{"compound": "yttrium hafnium zirconium nitride YHf2Zr3N6", "space_group": "C2/m", "system": "(100)-oriented surface, 6.9 Å thick film", "method": "HSE06", "density of states within about 0.2 eV of the Fermi level [states/eV per atom]": 0.204}